Task: estimate the binary-encounter-Bethe (BEB) theory on Hartree-Fock orbitals with an ωB97M-V threshold result for gaseous TeH(NHMe) (name: hydrido(methylamido)tellurium) (remark: not checked against measurements).
Answer: total electron impact ionisation cross-section at 70 eV 10.6 Å², total electron impact ionisation cross-section at 100 eV 9.96 Å², total electron impact ionisation cross-section at 200 eV 7.57 Å², total electron impact ionisation cross-section at 500 eV 4.31 Å² and total electron impact ionisation cross-section at 1000 eV 2.58 Å²

Task: estimate the hybrid DFT (HSE06) result for YCuPb (P63mc) (r2SCAN structure).
Answer: (ρ₀λ)_a, constant mean free path 62.2 ×10⁻¹⁶ Ω m², (ρ₀λ)_c, constant mean free path 139 ×10⁻¹⁶ Ω m² and ratio λ/⟨σ⟩ of mean free path to direction-averaged conductivity (constant λ) 76.3 ×10⁻¹⁶ Ω m²

Q: What does rev-vdW-DF2 give for Sb_6 cluster on an h-BN monolayer (no chemical reaction with the support) (remark: the same calculation in r2SCAN+rVV10 missed its lab check)?
A: The energy of the heaped or upright form less the flat-lying form is -1.94 eV.

Q: What does r²SCAN + transition-state theory with a kT/h prefactor give for a Si dangling bond (backed by three Si, a centre of the Pb family) near the interface of SiO2 on Si(110) (0.9 Å into the Si from interface 1, total charge 0, reaction: Si• + H2 → Si-H + H) (remark: one path at one site in one model; the released atom ends up bonded, not free; the same calculation in HSE06 missed its lab check)?
A: The log₁₀ of the forward reaction rate (s⁻¹) including zero-point energy at 125 °C is 2.0, the log₁₀ of the forward reaction rate (s⁻¹) including zero-point energy at 400 °C is 6.7, the log10 k_r (s⁻¹, ZPE-corrected, T = 125 °C) is 3.8 and the log10 k_r (s⁻¹, ZPE-corrected, T = 400 °C) is 7.8.

Task: estimate the detailed balance with unit sticking on optB88-vdW//rev-vdW-DF2 result for Al(C2H5)2Cp adsorbed on Al-terminated RuAl(100) (remark: the same calculation in rev-vdW-DF2 missed its lab check on binding energies).
Answer: log10 of the desorption rate constant in s⁻¹ at 200 °C 0.0, log10 of the desorption rate constant in s⁻¹ at 300 °C 3.5 and log10 of the desorption rate constant in s⁻¹ at 400 °C 5.9

Q: What does scalar-relativistic PBE0 give for an isolated neutral Ti–Fe atom pair (lowest electronic state found, head-on collision, vs. center-of-mass energy) (remark: not checked against measurements)?
A: The minimum interatomic separation R_min in a collision at 1 eV is 1.413 Å, the minimum interatomic separation R_min in a collision at 3 eV is 1.348 Å, the minimum interatomic separation R_min in a collision at 10 eV is 1.228 Å, the minimum interatomic separation R_min in a collision at 30 eV is 1.077 Å, the minimum interatomic separation R_min in a collision at 100 eV is 0.873 Å and the minimum interatomic separation R_min in a collision at 300 eV is 0.687 Å.

Task: estimate the DFT (r2SCAN) result for an O atom (bonded to 1 In and 3 Zn; 3.34 Å from the defect) at an O vacancy holding one H (charge +1; as H on metal; the missing O was bonded to 2 In and 2 Zn; nearest metals Zn at 1.8 Å, Zn at 1.9 Å, In at 2.2 Å, In at 2.6 Å and Ga at 3.4 Å) in amorphous oxide with a metal composition of In:Ga:Zn = 2:1:2 (remark: not checked against measurements; a learned potential made the glass; without the cell's charged background, about 0.2 eV higher per unit of positive charge; with the core hole its sign may differ).
Answer: initial-state O 1s core-level shift (CLS) from the mean O binding energy in the defect-free film 0.46 eV and initial-state O 1s core-level binding energy shift relative to the same atom in the defect-free structure 0.02 eV

Task: estimate the harmonic transition-state theory on RPBE//rev-vdW-DF2 result for the reaction Al(CH3CH(CH2)CH3)2* → Al(CH3CH(CH2)CH3)* + CH3CH(CH2)CH3* on Al-terminated θ-CuAl2(001).
Answer: log₁₀ of the forward rate constant k_f (s⁻¹) at 200 °C 10.3, log₁₀ of the forward rate constant k_f (s⁻¹) at 300 °C 10.6, log₁₀ of the forward rate constant k_f (s⁻¹) at 400 °C 10.9 and log10 of the backward rate constant in site⁻¹ s⁻¹ at 300 °C and unit coverages 8.2

Q: What does hybrid DFT (HSE06) give for P_Se in a puckered GeSe single layer without substrate (remark: a lower bound, as the guest's own compounds aren't counted; not checked against measurements)?
A: The neutral formation energy, Ge-rich, with P from black P is 1.23 eV and the neutral formation energy, Se-rich, with P from black P is 1.59 eV.

Task: estimate the r²SCAN+rVV10 result for the reaction SiH4(g) → SiH3* + H* (dissociative adsorption) at the two atoms of one dimer (bare Si and bare Si) on clean silicon (001) 2×1 surface with one tin atom just beneath the site (2.36 nm² simulation cell).
Answer: TS distance between the two Si atoms that become bonded 2.80 Å, TS distance between the H and Si atoms that become bonded 1.59 Å, R(Si-H) in the transition-state geometry, bond broken 1.73 Å and lower bound on the imaginary vibrational wavenumber of the transition state 181 1/cm

Q: What does ωB97M-V/SMD//B3LYP-D4 give for the first intermediate in the aqueous cleavage of the Sc-N bond of Sc(OH)2(H2O)-NHSc(OH)2(H2O) (a cluster model of ScN) by H2O2 (keeping its O-O bond) (3 further explicit waters, etchant at 1 mol/L, a path on which the metal first binds the new group; at this point: with the bond whole and a new group other than water on the metal)?
A: The Wiberg bond index (WBI) for the Sc-N bond to the departing group is 0.48, the IAO partial charge of the central Sc is 1.37 e and the leaving N atom charge (IAO) is -1.01 e.

Task: estimate the TASK result for near-interfacial V_O defect containing 2 added H atoms, a-Al2O3 on a-InGaZn4O7 (depth in a-Al2O3 = 0.4 Å, relative to interface 2) (remark: one site in one model; a metastable level in HSE06; includes a wider rearrangement of the stack; the same calculation in HSE06 missed its lab check).
Answer: E_t − E_v (+1/0), a-InGaZn4O7 0.82 eV